| Formula | Symmetry | Functional | Result |
|---|---|---|---|
| CaFeSi | Cmme | r2SCAN+rVV10 | net moment 0.00 μB/atom |
| Cr$_{3}$NiIr$_{4}$ | I4/mmm | r2SCAN with spin–orbit coupling | orbital moments (spins along c, Ir) 0.052 μB; orbital moments (spins along a, Ir) 0.043 μB |